Computed values

r2SCAN+rVV10 gives platinum pentafluoride (PtF5) (#15) an electrons per atom (filled shells, Pt 5d) of 7.1, a band centre from the valence band top (filled shells, Pt 5d) of -4.53 eV, an electrons per atom (filled shells, F 2p) of 5.4 and a band centre from the valence band top (filled shells, F 2p) of -3.25 eV.
r2SCAN meta-GGA gives Ca3 Hf1 Pt4 (#123) a resistivity times mean free path along worst axis of 24.4 ×10⁻¹⁶ Ω m².
r2SCAN meta-GGA gives Al3 Co1 Cu2 Hf3 (#189) a volume of 16 Å³/atom.
r2SCAN+rVV10 predicts that CsCl3 (Pnma) has a volume of 33 Å³/atom.
r2SCAN meta-GGA predicts that Ca6N3HCl2 (P-3m1) has an electrons per atom (filled shells, N 2p) of 4.9, a band centre from the valence band top (filled shells, N 2p) of -0.41 eV, an electrons per atom (filled shells, H 1s) of 1.6, a band centre from the valence band top (filled shells, H 1s) of -3.05 eV, an electrons per atom (filled shells, Cl 3p) of 5.8 and a band centre from the valence band top (filled shells, Cl 3p) of -4.72 eV.
r2SCAN meta-GGA predicts that Ag2 Ca1 F8 Ru1 (#10) has a hole mass (along c) of 36 m_e.
r2SCAN+rVV10 gives Na3Ag2Cl6 (R-3m) a net magnetic moment of 0.1 μB/atom.
r2SCAN+rVV10 predicts that F4 O2 Zn2 (#12) has a hole density of states mass of 12 m_e, an effective density of valence states at 300 K of 1.1e+21 per cm³ and a distance to the next valence band of its spin of 0.18 eV.
r2SCAN+U+rVV10 predicts that Br5 Ni1 Rb2 (#107) has an elastic constant (C11) of 24.0 GPa, an elastic constant (C12) of 13.1 GPa, an elastic constant (C13) of 14.7 GPa, an elastic constant (C33) of 19.3 GPa, an elastic constant (C44) of 6.5 GPa and an elastic constant (C66) of 7.7 GPa.
r2SCAN+rVV10 gives Mg1 O8 Pt3 (#166) a shear modulus of 45.1 GPa, a Young's modulus of 115 GPa, a Poisson ratio of 0.27, a density of 8.80 g/cm³, a hydrostatic bulk modulus of 56.8 GPa and a universal anisotropy index of 7.4.
r2SCAN meta-GGA gives PuNi3-type YIr3 a formation energy of -0.6 eV/atom.
r2SCAN meta-GGA gives Ba3Sr2In3 (Immm) a volume of 43 Å³/atom.
r2SCAN meta-GGA predicts that Au5 Sb1 (#12) has a states at the Fermi level of 0.29 per eV per atom.
r2SCAN meta-GGA predicts that Ca1 Ga3 La2 (#123) has a volume of 26 Å³/atom.
r2SCAN+rVV10 shifted to the HSE06 gap gives Ga2ZrF6 (C2/m) an onset of direct absorption at 1 per μm of 3.09 eV, a theoretical onset above band gap of 0.36 eV, an onset of direct absorption at 10 per μm of 3.47 eV, a direct absorption at 589 nm of 0.00 per μm and an efficiency of an ideal solar cell 0.5 μm thick by direct absorption of 3.0 %.
r2SCAN meta-GGA predicts that Co2 Hf1 Sn2 (#59) has a plasma frequency of 3.16 eV, a rms Fermi velocity of 5.05 ×10⁵ m/s, a resistivity times mean free path of 26.6 ×10⁻¹⁶ Ω m², a lowest plasma frequency of 1.38 eV, a highest plasma frequency of 3.91 eV and a resistivity times mean free path along best axis of 17.0 ×10⁻¹⁶ Ω m².
r2SCAN+rVV10 predicts that Cl9 K2 Zr3 (#12) has a mean Bader basin volume (K) of 21.8 Å³, a mean Bader basin volume (Zr) of 15.7 Å³ and a mean Bader basin volume (Cl) of 31.1 Å³.
r2SCAN meta-GGA gives Li2CuHfO4 (I-4m2) a formation energy of -2.4 eV/atom.
r2SCAN meta-GGA gives Ga1 Ge1 Mn1 (#129) a permittivity at 633 nm (ε1) of 1.8 and a permittivity at 633 nm (ε2) of 19.
r2SCAN meta-GGA gives Bi2 Cu1 O6 Pt1 (#14) a formation energy of -1.0 eV/atom.
r2SCAN meta-GGA gives Nb1 Sc2 Zn6 (#191) a reflectance (450 nm) of 49 %, a reflectance (550 nm) of 48 %, a reflectance (633 nm) of 50 % and a reflectance (650 nm) of 51 %.
HSE06 hybrid DFT predicts that Na2 Pd1 S2 (#71) has a theoretical band gap of 1.6 eV.
r2SCAN meta-GGA gives Ag1 Au4 Pd5 (#123) an interband ε2 (3 eV) of 12 and an interband ε2 (5 eV) of 4.9.
r2SCAN meta-GGA gives Cu2 Ni5 Zn5 (#12) a theoretical band gap of 0.0 eV.
r2SCAN meta-GGA gives C1 Mn2 Pa1 Si2 (#123) a states at Fermi level with spin-orbit coupling of 0.59 per eV per atom.
r2SCAN meta-GGA gives Ca7 N2 Si3 (#10) an elastic constant (C11) of 96.9 GPa, an elastic constant (C12) of 28.8 GPa, an elastic constant (C13) of 29.5 GPa, an elastic constant (C22) of 125 GPa, an elastic constant (C23) of 27.9 GPa and an elastic constant (C33) of 85.8 GPa.
r2SCAN+rVV10 gives As2 Sb1 (#12) an absorption of a small sphere in water (400 to 700 nm) of 8.6 μm²/μm³ and an absorption of a small sphere in water (700 to 1350 nm) of 3.3 μm²/μm³.
r2SCAN meta-GGA predicts that yttrium calcium oxyborate (Ca4YO(BO3)3) (#8) has a distance to the next valence band of 0.15 eV.
r2SCAN+rVV10 shifted to the HSE06 gap gives C13H22O2 (#9) a refractive index at long wavelengths of 1.65, an electronic permittivity of 2.72, a refractive index at 589 nm of 1.67, a birefringence at long wavelengths of 0.091, a birefringence at 589 nm of 0.108 and a Abbe number of 39.
r2SCAN+U predicts that Ba3 Mo2 O8 (#5) has a net magnetic moment of 0.0 μB/atom.
r2SCAN meta-GGA gives Al9 Co3 La2 (#15) a volume of 17 Å³/atom.
HSE06 hybrid DFT predicts that Br6 Ca1 Cu2 K2 (#12) has a theoretical band gap of 3.7 eV.